Simulation summary

α-cristobalite SiO2(101) with 4.9 single silanols per nm², band of the Hf-O stretch of OH bonded to Hf (the lower in wavenumber of 2 such; one mode per cell) at the reacting site after the step O-HfCl2(OH)* + H2O → O-HfCl(OH)2* + HCl (earlier: HfCl4 binds at O-H and loses Cl as HCl, then H2O replaces the grafted group's Cl with OH, releasing HCl), 1.6 nm² cell by DFT-PBEsol (remark: not checked against measurements; the product may have lower forms; rough, from few k-points) -> IIR per cell (in-plane, x + y) 230 km/mol